[PBE] (010) Ni₃Pd₂Co surface in Amm2, 7.5 Å thin film: magnetic moment = 0.82 μB/atom
[EAM (force field)] Au in Im-3m, (001) surface, 5.0 Å film: surface energy = 0.69 J/m2 [lab value: Au (Fm-3m): mean surface energy 1.39 J/m² (at melting point)]